Simulation summary

Task: estimate the r2SCAN+rVV10 result for tetragonal NaNdBiI (#123) (remark: doubtful: it includes the strain energy of another functional's geometry).
Answer: formation energy -1.24 eV per atom